Simulation summary

Compound  Space group  Case  Theory  Result
WMoO6  R3m  at 6 GPa  r²SCAN  computed Eg (direct) 2.248 eV
wurtzite magnesium telluride  -  ε_biax = -0.75% in the (0001) plane  r²SCAN  strain component in the direction normal to (0001) 0.586 %
NaGdSe2  R-3m, #166  ε_biax = -2.4% in the (0001) plane  GGA-PBEsol  wavenumber of the lowest-lying optical phonon at the Brillouin zone centre (negative if imaginary) 111.8 cm-1
Rb2SnCd2Te4  C2/m  on the lattice of Rb2SnZn2Te4  GGA-PBEsol  wavenumber of the lowest-lying optical phonon at the Brillouin zone centre (negative if imaginary) 38.23 cm-1
ZnGePAs  R3m, #160  -  r²SCAN  a 3.927 Å; c 19.22 Å; volumetric mass density 4.733 g/cm3; avg. NN distance rNN 2.342 Å; minimum distance from As to its nearest neighbors 2.504 Å; d_max from As to its first coordination shell 2.573 Å
K2BeGeTe4  I-4  -  DFT-LDA  formation energy per atom -0.54 eV atom⁻¹
SrTaIr  P4/nmm, #129  -  SCAN  formation energy per atom -0.52 eV atom⁻¹
NaAgF2  P63/mmc, #194  -  PBEsol+D3(BJ)  median optical transition energy 8.110 eV